Ni2Se3 in R-3c, No. 167, (10-11) surface, 7.5 Å film by HISS → work function 5.70 eV
V2W3N5 in Cm, neutral N vacancy (site 4 of 5), 30-atom cell by HSE06 → density of states within about 0.4 eV of the Fermi level 0.279 states/eV per atom